First-principles data

[ωB97M-V//r²SCAN+rVV10] SiMe4 adsorbed on hydroxylated monoclinic HfO2(-111), with 2.3 terminal OH, 2.3 bridging OH and 2.3 H2O per nm², coverage 0.76 per nm², intact (remark: not checked against measurements): adsorption energy E_ads (negative = exothermic) = -0.57 eV
[RPBE-D3//r²SCAN+rVV10] CF3COOH on the (0001) face of low-quartz SiO2 bearing 9.7 geminal silanol groups per nm², coverage 0.70 per nm², intact (remark: the same calculation in r2SCAN+rVV10 missed its lab check): adsorption energy E_ads (negative = exothermic) = -0.41 eV
[rev-vdW-DF2] N2O/Ru(0001) (remark: this method missed its lab check; some starts fell apart, so it may be short-lived): E_ads (negative if bound) = -1.25 eV, formation energy relative to NH3(g), H2O(g) and H2(g) = 3.14 eV
[rev-vdW-DF2] MoOCl4/Mo(110) (remark: this method missed its lab check; some starts fell apart, so it may be short-lived): E_ads (negative if bound) = -6.07 eV, E_f (vs. Mo(s), HCl(g), H2O(g), H2(g)) = -6.87 eV
[rev-vdW-DF2//r²SCAN+rVV10] BH3 on Si(100)-(2×1) where every dimer carries one OH on one atom and one H on the other, the OH always on the same side of the row, coverage 0.85 per nm², intact (remark: not checked against measurements; counts from the monomer, though the vapour can be largely dimers): adsorption energy E_ads (negative = exothermic) = -1.13 eV
[vdW-DF2] NH2/β-Mo2N(001) (clean surface), coverage 0.69 per nm², intact (remark: the same calculation in r2SCAN+rVV10 missed its lab check; the surface is metastable, as it has a lower form): adsorption energy E_ads (negative = exothermic) = -3.17 eV
[HSE06-D3//r²SCAN+rVV10] benzotriazole adsorbed on bare α-Al2O3(0001), coverage 0.73 per nm², intact: adsorption energy E_ads (negative = exothermic) = -2.15 eV
[RPBE//rev-vdW-DF2] adsorbed CH3OH on Co/Si-terminated CoSi2(110) (remark: the same calculation in rev-vdW-DF2 missed its lab check): E_ads (negative if bound) = -0.18 eV, formation energy relative to CH4(g), H2O(g) and H2(g) = 1.11 eV
[vdW-DF2] SiH2Cl2 adsorbed on Ir(111), with a quarter layer of O in fcc hollows (2×2), coverage 0.98 per nm², intact (remark: not checked against measurements; at best metastable, as a reacted form is lower in r2SCAN+rVV10): adsorption energy E_ads (negative = exothermic) = -0.47 eV
[ωB97M-V//r²SCAN+rVV10] trisilylamine adsorbed on bare Ge(100), with buckled dimers (p(2×2)), coverage 0.78 per nm², intact (remark: the same calculation in r2SCAN+rVV10 missed its lab check; at best metastable, as a reacted form is lower in r2SCAN+rVV10): adsorption energy E_ads (negative = exothermic) = -1.04 eV
[optB88-vdW//rev-vdW-DF2] HF adsorbed on the NiSi (010) facet terminated by nickel and silicon (b axis shortest, c axis longest) (remark: the same calculation in rev-vdW-DF2 missed its lab check): E_ads (negative if bound) = -0.23 eV
[r²SCAN+rVV10//rev-vdW-DF2] Al(EtCp) adsorbed on Al-terminated RuAl(100) (remark: the same calculation in rev-vdW-DF2 missed its lab check): E_ads (negative if bound) = -1.29 eV, energy of formation from Al(s), CH4(g) and H2(g) = 7.75 eV
[r²SCAN+rVV10//rev-vdW-DF2] Si2H6 on Si-terminated tetragonal MoSi2(112) with 12.1 preadsorbed O atoms per nm², 1.24 nm² cell (remark: the same calculation in rev-vdW-DF2 missed its lab check on clean surfaces; the surface itself rearranges; the layer has a lower arrangement that the search missed; may include a further rebuilding of the surface): E_ads (negative if bound) = -0.62 eV